Computed values

r2SCAN gives a substitutional tin impurity at the magnesium site (SnMg) in SrMgCu₂Si₂ (space group P-3m1) (1-in-4 replacement) a substitution energy of 1.69 eV. PBEsol gives a (110) film of EuIn4 (about 9 Å thick, with Tl for the outermost In) a largest spin moment on one atom of 6.928 μB. HSE06 gives Ba₂FeCu₃Ga₁₀ (space group Cm) a theoretical band gap of 0.00 eV. MACE-MPA-0 (machine-learned potential) predicts that SrCa₅HfO₈ (space group Immm) has a transverse speed of sound in a polycrystal of 3.897 km/s and an elastic Debye temperature of 518.1 K. r2SCAN gives the (001) surface plane of AgNO₃ (space group P2₁2₁2) (slab thickness = 10.2 Å) an ionization potential of 6.77 eV. PBEsol gives the (100) surface plane of V₃Mo (space group Immm) (slab thickness = 9.0 Å) a density of states within about 0.2 eV of the Fermi level of 1.465 states/eV per atom. PBEsol predicts that Ti₃TaNb (space group C2/m) has a bulk modulus of 139 GPa. HISS predicts that Ta₉As₂Te₁₆ (space group P1) (dopants on mutually distant sites) has a density of states within about 0.4 eV of the Fermi level of 0.300 states/eV per atom.